DFT results

| crystal | symmetry | case | functional | remark | result |
|---|---|---|---|---|---|
| monoclinic In₃Ga₂P₄As | Cm | Sn_Ga (site 2 of 2), substituted fraction x = 1/6 | HSE06 | - | theoretical maximum bandgap in the neighbourhood of the Fermi energy 1.158 eV; theoretical HOMO-LUMO energy gap ΔEHL 0.000 eV |
| tetragonal TiTa₃Co₈ | P4̄m2 | W_Ta (next to 12 Co and 4 Ta), substituted fraction x = 1/6 | r2SCAN | - | lattice parameter along the a axis 4.758 Å; unit-cell edge length c 6.709 Å; mean distance between the dopant and its 16 nearest neighbours 2.808 Å; ΔV/V (per-atom volumes) -0.447 % |
| trigonal NiCu₂Zn₃ | P3̄m1 | Ni_Zn[0] (next to 5 Cu and 3 Ni), relative to the pure elements, supercell of 36 atoms | PBEsol | doubtful | formation energy E_f 0.44 eV |
| monoclinic Sr₃CuPtO₆ | C2/c | Nb_Pt, substituted fraction x = 1/4 | HSE06 | not the ground state | theoretical HOMO-LUMO energy gap ΔEHL 0.116 eV; cell spin magnetic moment 3 μB; maximum atom-resolved spin moment 0.711 μB |
| trigonal ordered Sn₀.₂₅Si₀.₇₅ | P3m1 | - | HSE06 | - | density of states N(E) averaged over approximately EF ± 0.4 eV 0.039 states/eV per atom |
| orthorhombic IrB(100) surface | Cmcm | 8.1 Å thick layer | r2SCAN+SOC | - | surface energy 2.55 J m-2 |
| ZnSnAsSb | Cc | - | MS-PBEl | doubtful: the k-points may have missed a band edge, or a crossing of bands | theoretical HOMO-LUMO energy gap ΔEHL 0.138 eV |
| rhombohedral CaTiSb₂ | R3m | - | PBEsol | - | density of states N(E) averaged over approximately EF ± 0.2 eV 0.449 states/eV per atom; ⟨vF⟩ 3.937 10⁵ m/s |
| TiAl3-type Pd₃In | - | W_In, substituted fraction x = 1/8 | r2SCAN+SOC | - | density of states N(E) averaged over approximately EF ± 0.4 eV 0.463 states/eV per atom |
| cubic Ca₆HfO₈ | Fm3̄m | - | LDA | doubtful: it includes the strain energy of another functional's geometry | formation energy -3.48 eV atom⁻¹ |
| Cd3Zn4Te7 | P1 | In substituting for Cd (site 2 of 3), 1 in 6 | HSE06 | - | theoretical maximum bandgap in the neighbourhood of the Fermi energy 1.331 eV; theoretical HOMO-LUMO energy gap ΔEHL 0.000 eV |
| orthorhombic NaMg₂AlSe₂S₂ | Fmm2 | - | HSE06 | - | formation energy -1.35 eV atom⁻¹ |
| hexagonal PtAuAg₂ | P6̄m2 | - | EAM (force field) | without LO-TO splitting | ω_max(Γ) 164 1/cm |
| orthorhombic Au₃In₄Sb₂ | Immm | - | HISS | - | theoretical band gap 0.00 eV |
| tetragonal Rb₂MnF₅ | P4/mmm | Ti_Mn, substituted fraction x = 1/4 | PBEsol | doubtful: the moment doesn't fit the electron count, so bands are partly filled on this k-mesh | theoretical maximum bandgap in the neighbourhood of the Fermi energy 0.599 eV; theoretical HOMO-LUMO energy gap ΔEHL 0.000 eV |
| Ga6PAs2Sb3 | P1 | Te substituting for Sb (site 3 of 3), 1 in 6 | HSE06 | doubtful: it includes the strain energy of another functional's geometry | substitutional energy 0.42 eV |
| tetragonal Y₂Pd₃CuGa₄ | P4̄m2 | Y_Pd[0] (4-fold site), 30-site supercell | HSE06 | - | density of states N(E) averaged over approximately EF ± 0.4 eV 0.438 states/eV per atom |
| tetragonal CsKPdH₂(110) surface | I4mm | 6.0 Å thick layer | HSE06 | - | theoretical direct band gap 2.091 eV |
| rhombohedral MgGa₂Te₄ | R3̄m | - | HISS | - | theoretical band gap 0.99 eV |
| monoclinic SrVO₃ | P2₁/m | Nb_V, substituted fraction x = 1/6 | r2SCAN+D3(BJ) | - | cell spin magnetic moment 6 μB; maximum atom-resolved spin moment 1.022 μB |
| Pd4Au2Cu5 | C2/m | (100) surface, 6.4 Å film | OFR2 | - | theoretical band gap 0.00 eV |
| triclinic Sn₂Si₅C₄Ge₃ | P1 | V_C[0] (site 4 of 4), relative to the pure elements, supercell of 28 atoms | PBEsol | - | formation energy E_f -0.77 eV |
| rhombohedral Sr₃MoO₆ | R3̄ | - | HSE06 | - | theoretical maximum bandgap in the neighbourhood of the Fermi energy 4.017 eV; theoretical HOMO-LUMO energy gap ΔEHL 4.017 eV |
| YbCo2 | Fd-3m | neutral Yb vacancy, 24-atom cell | PBEsol+SOC | 4f moments left out | density of states N(E) averaged over approximately EF ± 0.4 eV 1.296 states/eV per atom; cell spin magnetic moment 20.6 μB; maximum atom-resolved spin moment 1.499 μB; largest magnitude of the atomic orbital moment μL 0.109 μB |